DFT results

| formula | space group | method | remark | hole mass (harmonic mean over directions) [m_e] |
|---|---|---|---|---|
| KSrP | F-43m | vdW-DF2 | doubtful | 1.401 |